Task: estimate the HSE06 result for the (100) surface of ZrO2 (P42/nmc) (3.6 Å film).
Answer: computed direct band gap 5.240 eV
When ZrO2 (tetragonal, P42/nmc) is measured, the smallest direct gap is 5.87 eV (film, nanostructure, 5 nm layers in Al2O3 nanolaminate, Al2O3 absorption subtracted, optical transmission and reflection).

Q: What does PBE give for a neutral S vacancy (next to 1 Cd and 3 Zn) in CdZn2S2Se (P3m1) (24-atom cell, from the pure elements)?
A: The E<sub>form</sub> is 3.7 eV.